Simulation summary

1. Pd3Li(111) surface (No. 221), slab: large: BEEF-vdW, on RPBE's structures E_ads of OH (BEEF-vdW) -0.08 eV
2. Sc2MnNi3 (P63/mmc), (10-10) surface: BEEF-vdW, on RPBE's structures E_ads of OH (BEEF-vdW) -2.22 eV, BEEF-vdW chlorine adsorption energy E_ads -2.70 eV, ΔE_Cl* − ΔE_OH* (BEEF-vdW) -0.48 eV